Calculated properties

DFT (r2SCAN) gives an O atom (bonded to 4 Zn; 3.34 Å from the defect) at interstitial H (charge +1; as a hydroxyl; nearest metals Zn at 2.5 Å, Ga at 2.7 Å, In at 2.8 Å, Zn at 3.0 Å and Zn at 3.1 Å) in a-In–Ga–Zn–O with cation ratio In:Ga:Zn = 1:3:6 (remark: such values missed their lab check; a learned potential made the glass) a ¹⁷O QCC (C_Q) of -2.48 MHz and an EFG asymmetry parameter η of 0.34.
B3LYP-D4/C-PCM predicts that the wet-etch step in which HF and H₃O⁺ in water jointly break the Ga-N bond of the GaN cluster model Ga(NH₂)₂(NH₃)-NHGa(NH₂)₂(NH₃) (extra explicit H2O: 3, etchant: 1 mol/L, preassociated, pathway: metal binds incoming ligand first) (remark: this method missed its lab check; the metal has fewer neighbors than in many solids, so may react far more easily than its film; the metal may hold too few waters; ωB97M-V's barriers on metals are below measured ones; forms with a further bridge, which can be much lower, were left out) has a Gibbs free energy increase at 25 °C between the two points that define the ωB97M-V barrier of 68.2 kJ/mol.
LC-ωPBE-D3(BJ)/SMD//B3LYP-D4 predicts that the aqueous oxidation of the Ga-As bond of Ga(OH)2(H2O)-AsH2 (a cluster model of GaAs) by H2O2 with H3O⁺ (3 further explicit waters, etchant at 1 mol/L, its parts already together, multistep oxidation) (remark: this method missed its lab check; the metal has fewer neighbors than in many solids, so may react far more easily than its film; the metal may hold too few waters; ωB97M-V's barriers on metals are below measured ones) has a per-bond log10 TST rate (rate in s⁻¹) for 1 M preassociated etchant at T = 25 °C of -9.6.
HSE06 at r2SCAN's lattice predicts that nitrogen incorporated on the oxygen sublattice neighboring zinc incorporated on the indium sublattice in bixbyite diindium trioxide (charge +2, C1 symmetry, local vibrational mode: the only one, mainly a stretch of O-N) (remark: its lab check passed, but had no case like this) has a harmonic vibrational wavenumber of 1502 cm^-1.
HSE06 on r2SCAN geometries predicts that an In atom (bonded to 6 O; 3.65 Å from the defect) at interstitial H (charge -1; as a hydroxyl; nearest metals Ga at 2.3 Å, Ga at 2.8 Å, Ga at 2.8 Å, Ga at 2.8 Å and Ga at 3.2 Å) in indium gallium oxide (amorphous, 1 In per 5 Ga) (remark: such values missed their lab check, which had only other elements; a learned potential made the glass; the structure isn't a minimum in HSE06; metals trap two of the electrons, and in HSE06 such forms are almost never as stable as charge +1) has a C_Q(¹¹⁵In) of 162 MHz.
HSE06 ΔSCF on r2SCAN+rVV10 geometries predicts that a B atom (in B2H5; bonded to 4 H and B) of reacted B2H6 (split into B2H5 (on O) and H (on Ga)) on clean (010) surface of β-Ga₂O₃ (adsorption density 0.73 nm⁻²) (remark: not checked against measurements; the surface is metastable, as it has a lower form; other products may be lower) has a ΔEB(B 1s) relative to B coordinated by 4 H and one B in B₂H₆ gas of -1.32 eV.
hybrid DFT (HSE06) predicts that nitrogen incorporated on the oxygen sublattice in m-zirconium(IV) oxide (O site with 3 Zr ligands, mean bond length 2.09 Å, net spin moment 0 μB when the charge is +3 and 1 μB when it is +2, metastable geometry at charge +2) (remark: one charge is never the lowest (negative U); the spin is unsure) has a ΔQ (+3/+2) of 4.96 amu^½ Å and a largest atom displacement on changing charge state, +3/+2 of 0.86 Å.
harmonic transition-state theory on r2SCAN+rVV10//rev-vdW-DF2 gives Mo(CH₂CHCHCH₂)₂(CH₂CHCHCH)* dissociation into Mo(CH₂CHCHCH₂)₂* and CH₂CHCHCH* on Mo(110) (remark: the same calculation in rev-vdW-DF2 missed its lab check on barriers) a log10 of the rate constant of the forward reaction in s⁻¹ at 200 °C of -8.0, a log10 of the rate constant of the forward reaction in s⁻¹ at 300 °C of -4.3, a log10 of the rate constant of the forward reaction in s⁻¹ at 400 °C of -1.6 and a log10 kb (s⁻¹ per site, unit coverages) at 300 °C of -4.0.
DFT (r2SCAN) gives an O atom (bonded to 3 Ga; 2.46 Å from the defect) at an O vacancy (charge 0; the missing O was bonded to 1 Ga and 2 Zn; nearest metals Ga at 1.5 Å, Zn at 1.6 Å, Zn at 2.5 Å, Ga at 3.2 Å and Ga at 3.5 Å) in gallium zinc oxide (amorphous, 5 Ga per 1 Zn) (remark: such values missed their lab check; a learned potential made the glass) a ¹⁷O QCC (C_Q) of 5.77 MHz and an EFG asymmetry parameter η of 0.34.
r2SCAN+rVV10 predicts that aniline adsorbed on Ge(110), with one H on each top Ge atom (intact molecule, surface coverage 0.74 nm^-2) (remark: not checked against measurements) has an adsorption energy (negative if bound) of -0.49 eV.
PBEsol ΔSCF on r2SCAN+rVV10 geometries gives an O atom (in C9H21O3Ti; bonded to C and Ti, and to Ti of the surface; one of 3 alike) of the adsorbed product of the step Ti(OiPr)4 → Ti(OiPr)3* + OiPr* on TiN(100) (clean surface) (adsorption density 0.86 nm⁻²) (remark: its lab check passed, but had no case like this; not fully relaxed in its magnetic state; the product may have lower forms; the hole is probably overscreened in this small cell) an O 1s binding energy (referenced to the Fermi level, calibrated to one measured line) of 532.35 eV.
HSE06 on r2SCAN geometries predicts that a Zn atom (bonded to 4 O; to 5 O without the defect; 3.16 Å from the defect) at an O vacancy with one H 2.5 Å away (charge -1; as H on metal; the missing O was bonded to 2 In, 1 Ga and 1 Zn; the metals nearest to the vacant site are In at 1.8 Å, In at 1.9 Å, Ga at 2.3 Å, Zn at 2.5 Å and Zn at 3.7 Å) in a-In–Ga–Zn–O with cation ratio In:Ga:Zn = 1:3:2 (remark: such values missed their lab check; a learned potential made the glass; metals trap two of the electrons, and in HSE06 such forms are almost never as stable as charge +1; the sign means little, as η is near 1) has a nuclear quadrupole coupling constant C_Q of ⁶⁷Zn of -22.1 MHz.
LC-ωPBE-D3(BJ)/SMD//B3LYP-D4 predicts that the aqueous cleavage of the Si-N bond of SiH(OH)2-NHSiH3 (a cluster model of silicon nitride) by HO2⁻ (keeping its O-O bond) (3 further explicit waters, etchant at 1 mol/L, associative path) (remark: this method missed its lab check) has a ΔG of the product complex vs. separated reactants (25 °C) of -22.6 kJ/mol.
r2SCAN on HSE06 geometries predicts that tantalum incorporated on the hafnium sublattice neighboring zirconium incorporated on the hafnium sublattice in hafnium(IV) oxide (Pca2₁) (charge 0, spin 1/2, about C1 symmetry, nucleus: Zr with 7 O at 2.04 to 2.28 Å, part of the defect, 3.77 Å from the atom with the most spin) (remark: hardly checked against measurements for such a metal; the isotropic part is numerically unsure by about 3 MHz; the electron may be partly the host's own; the isotropic part lacks core polarization; in a test radical the isotropic part was over 25% off the all-electron value) has a ⁹¹Zr isotropic hyperfine coupling constant of 6.77 MHz.
r2SCAN+rVV10 predicts that the reaction Hf(NMe2)3* + F* + Ga(NMe2)3(g) → Hf(NMe2)4* + GaF(NMe2)2(g) at a top Hf atom (originally bonded to 6 F; already out on the surface, 6.3 Å from its lattice site) on fluorinated monoclinic HfO2(-111), with 18.3 F per nm² (in a rebuilt form of the surface, 1.31 nm² cell) (remark: not checked against measurements; includes a rearrangement of the surface; the surface has many rebuilt forms, and lower ones may exist; the surface is metastable, as it has a lower form) has a ΔE of ligand uptake of 0.00 eV.
DFT (r2SCAN) predicts that argon in an interstitial position in sinoite (disilicon dinitride oxide) (in the lowest-energy configuration along its migration path) (remark: not checked against measurements) has an algebraically smallest eigenvalue of Pij, the elastic dipole tensor, in the 0 charge state (positive if the crystal expands) of 10.3 eV, a median of the three elastic dipole tensor eigenvalues for the defect with charge 0 (positive when the crystal tends to expand) of 12.6 eV and a maximum eigenvalue of the elastic dipole tensor Pij for q = 0 (positive = expansive) of 15.6 eV.
DD-PBE0 on HSE06 geometries predicts that manganese incorporated on the gallium sublattice neighboring sulfur incorporated on the nitrogen sublattice in gallium mononitride (charge 0, spin 5/2, about Cs symmetry, nucleus: S with 3 Ga at 2.23 to 2.25 Å and 1 Mn at 2.33 Å, part of the defect, 2.33 Å from the atom with the most spin) has a ³³S nuclear quadrupole coupling constant of 7.65 MHz and a net unpaired spin inside the atomic Voronoi polyhedron of 0.077 electrons.
PBEsol on HSE06 geometries gives zirconium incorporated on the aluminum sublattice neighboring an aluminum vacancy defect in aluminium nitride (charge 0, spin 1, about Cs symmetry, nucleus: Al with 4 N at 1.87 to 1.89 Å, 1.87 Å from the atom with the most spin, mean of 2 alike, the lower in isotropic coupling's size of 2 such) (remark: the sign means little, as η is near 1) a ²⁷Al nuclear quadrupole coupling constant (NQCC) of -3.17 MHz.
DFT (r2SCAN) predicts that argon at the coincidence-lattice interface of copper (111) with the nitrogen-terminated (111) face of TiN (most favorable segregation site, 1 solute per 0.66 nm², supercell with 4:3 surface cells, rotation angle 30°, in-plane strains in TiN of -2.4% and -2.4%) (remark: an idealized interface, with no sites tried inside the TiN) has a shortest Ar-Cu distance from the solute of 2.48 Å, a shortest Ar-N distance from the solute of 2.57 Å, a shortest Ar-Ti distance from the solute of 3.24 Å, a Q_Bader(Ar solute) of -0.11 e and a V_Voronoi of the Ar solute of 12.8 Å3.
rev-vdW-DF2//r2SCAN+rVV10 predicts that the removal of one surface atom as GeBr4(g) on Si₀.₅Ge₀.₅(100) p(2×2) buckled-dimer surface with 13.1 Br atoms nm⁻² adsorbed on the initially clean surface (1.23 nm² surface cell) (remark: not checked against measurements; a rebuilt layer, which a real surface needn't reach; an upper bound; one random arrangement of the alloy) has a ΔE_rem (minimum over sites found, any ligands supplied by the surface) of 2.39 eV.
DFT (PBEsol) predicts that diffusion of the pair of substitutional Cl and a vacancy on Al sites in bulk CsCl-type RhAl (remark: not checked against measurements) has a barrier to migration of 2.15 eV.
binary-encounter-Bethe (BEB) theory on G0W0 levels//ωB97X-D3(BJ) predicts that gaseous SiCl(NH2) (name: amidochlorosilicon) (remark: not checked against measurements) has a Maxwellian electron-impact ionization rate coefficient at Te = 2 eV of 3.3e-16 m³/s, a Maxwellian electron-impact ionization rate coefficient at Te = 3 eV of 2.6e-15 m³/s, a Maxwellian electron-impact ionization rate coefficient at Te = 5 eV of 1.6e-14 m³/s and a Maxwellian electron-impact ionization rate coefficient at Te = 10 eV of 7.5e-14 m³/s.
PBEsol on r2SCAN geometries gives vanadium interstitial in amorphous Hf₄₁Si₁₁N₄₈ (relaxed from the largest voids, site-averaged) (remark: not checked against measurements; a learned potential made the glass) a heat of solution relative to bulk V of 0.37 eV.
RPBE + harmonic transition-state theory on rescaled r2SCAN geometries and vibrations predicts that B migration by the interstitial mechanism in V (Im-3m) (remark: the same calculation in r2SCAN missed its lab check on diffusivities; run without spin, though r2SCAN would give the crystal moments) has a log10 of the diffusion coefficient in m²/s at 100 °C of -13.9, a log10 of the diffusion coefficient in m²/s at 400 °C of -10.5, a log10 of the diffusion coefficient in m²/s at 800 °C of -8.8, a diffusion Ea (local Arrhenius slope, 400 °C) of 0.58 eV and a log10 of the diffusion pre-exponential factor D0 (m²/s) at 400 °C of -6.1.
r2SCAN+rVV10 predicts that the band of the antisymmetric N-H stretch of NH2 bonded to Si (the higher in wavenumber of 2 such; one mode per cell) at the reacting site after the step N-H* + MoO2Cl2 → N-MoO2Cl* + HCl on Si(100)-2×1 saturated with one NH₂ and one H per dimer (NH₂ groups aligned on one side of the row) (cell area 1.2 nm²) (remark: not checked against measurements; the product may have lower forms) has an out-of-plane IR intensity per cell of 1.1 km/mol.
BEEF-vdW on rev-vdW-DF2 geometries predicts that an ordered monolayer of the sulfonic acid C6H6O3S (R-SO3H → RSO3* + ½ H2, R = phenyl) on unmodified silver (111) (surface density 3.47 molecules per nm², 1 in each cell) (remark: this kind of calculation missed its lab check; such changes were mostly too negative) has a WF shift vs. uncoated substrate of -0.90 eV.
RPBE predicts that Co migration along the Σ5 (310)[001] symmetric tilt grain boundary in fcc Cu (remark: the same calculation in r2SCAN missed its lab check) has an Em(Co_Cu–V_Cu) along [001] of 0.55 eV, an Em(Co_Cu–V_Cu) along [1-30] of 0.71 eV, a migration energy of the Co interstitial or interstitialcy along [001] of 0.41 eV and a migration energy of the Co interstitial or interstitialcy along [1-30] of 0.81 eV.
ωB97M(2) with measured sublimation enthalpies gives the reaction Pt(acac)2(g) + 19/2 O2(g) → Pt(s) + 6 CO2(g) + 4 CO(g) + 7 H2O(g) (acac: acetylacetonate) (remark: the same calculation in ωB97M-V missed its lab check) a ΔH_298K for the reaction of -39.30 eV.
r2SCAN+rVV10 gives perovskite SrZrO3 with 1 Ga for Zr and 1 interstitial H in 8 formula units (lowest arrangement found, stress-free, space group P1) (remark: not checked against measurements) a maximum deviation of oxygen from its ideal crystallographic position of 0.49 Å, an average H–ligand bond length of 0.982 Å, a shortest H–X bond (X = any bonded atom) of 0.982 Å and an ECN of H of 1.
detailed balance with unit sticking on r2SCAN+rVV10//rev-vdW-DF2 gives SiH3Br adsorbed on Sc/Si-terminated ScSi(010) (axes c < a < b) (remark: the same calculation in rev-vdW-DF2 missed its lab check on binding energies; some starts fell apart, so it may be short-lived) a lg(k_des/s⁻¹) at T = 200 °C of -2.6, a lg(k_des/s⁻¹) at T = 300 °C of 0.7 and a lg(k_des/s⁻¹) at T = 400 °C of 2.9.
LAK on r2SCAN geometries gives an O atom (bonded to 1 Ga and 3 Zn; 3.36 Å from the defect) at an O vacancy holding two H (charge +2; as one H on metal and a hydroxyl; the missing O was bonded to 1 Ga and 2 Zn; nearest metals Ga at 1.7 Å, Zn at 2.1 Å, Zn at 2.1 Å, Zn at 2.9 Å and Zn at 3.8 Å) in gallium zinc oxide (amorphous, 1 Ga per 1 Zn) (remark: such values missed their lab check; a learned potential made the glass) a ¹⁷O QCC (C_Q) of 3.08 MHz.
r2SCAN+rVV10 gives a surface Ru atom (bonded to 9 Ru, and to P of the adsorbate; 1.1 Å below the adsorbate-free surface's top heavy atom) beside intact adsorbed PCl3 on O-precovered Ru(0001) (0.25 ML, hcp sites, 2×2) (adsorption density 0.99 nm⁻²) (remark: at best metastable, as a reacted form is lower) a shortest Ru-Ru bond distance of 2.66 Å, a longest Ru–Ru bond of 2.71 Å and a Ru–P(ads) bond length of 2.22 Å.